{"compound": "monoclinic Cu3Mg2Pd4", "space_group": "C2/m", "method": "r²SCAN", "C11 [GPa]": 198, "C12 [GPa]": 114, "C13 [GPa]": 91.7, "C22 [GPa]": 181, "C23 [GPa]": 114, "C33 [GPa]": 201}
{"compound": "orthorhombic AlCa4Cu3", "space_group": "Pmm2", "method": "r²SCAN", "enthalpy of formation [eV atom⁻¹]": -0.12}
{"compound": "orthorhombic In4Y", "space_group": "Imma", "method": "r²SCAN", "calculated band-gap energy [eV]": 0.00}
{"compound": "orthorhombic C4H7AsO2S2", "space_group": "Fdd2", "method": "r2SCAN+rVV10", "electron effective mass for density of states calculations [m_0]": 5.0, "electron effective density of states (Nc) at room temperature [per cm³]": 2.8e+20, "energy separation to the next conduction band [eV]": 0.00, "hole effective mass mh* [m_0]": 3.2, "mh* (DOS) [m_0]": 7.6, "effective density of states at the valence band edge at room temperature [per cm³]": 5.3e+20}